Formula & Symmetry & Functional & Computed band gap E$_g$ [eV] \\
\hline
C$_{14}$H$_{30}$N$_2$O$_{14}$ & #2 & HSE06 & 6.23 \\
LaUO2I2 & P4mm & HSE06 & 1.80 \\
SrMgZn2Ga2 & P-3m1 & r2SCAN & 0.00 \\
As$_2$BaCrCu & #119 & HSE06 & 0.00 \\
InS$_8$Ti$_4$ & #216 & HSE06 & 0.93 \\
SrMg2Sn & P4/nmm & r2SCAN & 0.00 \\
CaCuSe$_3$Y & #63 & HSE06 & 1.83 \\
CrF$_6$Zr & #139 & HSE06 & 3.74 \\
C$_6$H$_{14}$Cl$_2$N$_8$Sn & #14 & r2SCAN+rVV10 & 4.87 \\
P$_3$YZn$_3$ & #194 & HSE06 & 0.79 \\
Cs$_2$F$_7$Hg$_2$ & #2 & r2SCAN & 0.28 \\
K7N12Cl & R-3 & HSE06 & 1.03 \\
Gd$_4$O$_4$Te$_4$Ti & #12 & HSE06 & 0.07 \\
BiCu3Se4 & Pmn21 & HSE06 & 0.00 \\
C$_{18}$H$_{12}$F$_4$N$_2$S$_2$ & #14 & r2SCAN+rVV10 & 2.90 \\
Ca$_2$GaMoO$_6$ & #14 & HSE06 & 1.71 \\